First-principles data

At the PET-OMat-S (machine-learned potential) level, Ag1 Lu1 S2 (I4_1/amd) (under biaxial strain of -0.8% in the (100) plane) (remark: without LO-TO splitting) shows a maximum zone-center phonon frequency (no LO-TO splitting) of 300 cm-1.
At the revPBE level, a sheet of Ge2 S1 Se1 (+1.2% equibiaxial in-plane strain) (remark: doubtful: it relaxed to a cell whose proportions differ from the given one's by over 8%) shows an electron affinity of 3.25 eV.
According to PET-OMat-S (machine-learned potential), Ni1 Pb2 Zn1 (P-3m1) has a formation enthalpy of 0.06 eV per atom.
According to MACE-MPA-0 (machine-learned potential), Ca1 La2 O6 Ti1 (P2_1/c) has a formation enthalpy of -3.46 eV per atom.
According to PBEsol, C1 N4 Si2 (P2_1/m) (-1% [010] uniaxial strain) has a unit-cell parameter a of 7.201 Å, a b lattice parameter of 2.729 Å, a unit-cell edge length c of 7.304 Å, a mass per unit volume of 3.297 g/cm3, a mean nearest-neighbor separation of 1.573 Å and a smallest first-neighbour distance of silicon of 1.700 Å.
According to PBE, Ag4 Cu1 Ni1 Sn2 (Pm) (under biaxial strain of -2.4% in the (010) plane) has a computed bandgap energy of 0.00 eV.
According to PBE, Mn1 P2 Tm1 (P4/nmm) has a unit-cell parameter a of 3.665 Å and a unit-cell edge length c of 9.612 Å.
According to PBEsol, Na4SSe (P4/mmm) (-1% biaxial strain in the (001) plane) has a strain energy of 1.284 meV per atom and a mean biaxial stress (tension positive) of -0.580 GPa.
According to PET-OMat-S (machine-learned potential), Hf1 Se4 Zr1 (I-4m2) has a frequency of the lowest Γ-point optical mode (negative values denote imaginary frequencies) of 27.22 cm-1.
At the LDA level, O6 Pb1 Sr2 Zr1 (P4mm) shows a computed lowest direct band-gap energy E_dir of 1.044 eV.
At the PET-OMAD-S (machine-learned potential) level, C8 Hf3 Si5 (P-4) shows an elastic stiffness constant C44 of 87.47 GPa, a ν_VRH of 0.341, an aggregate compressional wave velocity VP of 6.412 km/s, a vt (polycrystal) of 3.152 km/s and a θD from the mean sound velocity of 457.4 K.
According to LDA, As1 B1 Ga1 N1 (Pmm2) has an average volume per atom of 13.2 Å^3/atom.